Calculated properties

Calculations on CH3NCH2/CoSi(100) with mixed Co/Si termination with rev-vdW-DF2 yield a minimum adsorbate–surface C–Co distance of 2.00 angstrom, a minimum adsorbate–surface N–Si distance of 1.89 angstrom, a minimum adsorbate–surface N–Co distance of 2.02 angstrom, a longest C–H bond in the adsorbed species of 1.10 angstrom and a longest C–N bond in the adsorbed species of 1.47 angstrom.
With rev-vdW-DF2, we obtain for CH3C(N)NCH(CH2)CH2/CoAl(110) with mixed Al/Co termination a minimum adsorbate–surface C–Co distance of 2.04 angstrom, a minimum adsorbate–surface C–Al distance of 2.14 angstrom, a minimum adsorbate–surface N–Co distance of 1.89 angstrom, a minimum adsorbate–surface N–Al distance of 1.89 angstrom, a longest C–C bond in the adsorbed species of 1.57 angstrom and a longest C–N bond in the adsorbed species of 1.50 angstrom.